First-principles data

When a polar o-phase (Pca21) HfO2 (111) film with 5 layers of metal ions and vacuum on both sides (bare slab, polar direction along c) is calculated with one-shot HSE06 on r2SCAN+rVV10 orbitals and geometries (remark: not checked against measurements; the k-mesh can miss a band edge), the depth of the bulk conduction band minimum below the vacuum level of the positive polar face is 0.81 eV and the depth of the bulk conduction band minimum below the vacuum level of the negative polar face is 3.04 eV. We ran HSE06 on r2SCAN+rVV10 geometries on a free-standing (-101) slab of monoclinic (P21/c) Hf0.5Zr0.5O2 with 8 cation layers (plane-by-plane Hf/Zr ordering, uncovered surfaces) (remark: not checked against measurements; the k-mesh can miss a band edge) and found that its mean electron affinity χ of the two faces, referenced to the bulk conduction band minimum is 2.02 eV. When a free-standing (010) slab of monoclinic (P21/c) ZrO2 with 6 cation layers (2 O replaced by NH on each surface per 27 Å² cell) is calculated with r2SCAN+rVV10 (remark: not checked against measurements; sensitive to the arrangement of H; the k-mesh can miss a band edge), the mean electron affinity χ of the two faces, referenced to the bulk conduction band minimum is 1.80 eV. When an unsupported (110) thin film of I41/amd anatase TiO2 with a thickness of 18 metal-atom layers (zero adsorbate coverage) is calculated with HSE06 on r2SCAN+rVV10 geometries (remark: not checked against measurements; the k-mesh can miss a band edge), the mean electron affinity χ of the two faces, referenced to the bulk conduction band minimum is 4.36 eV.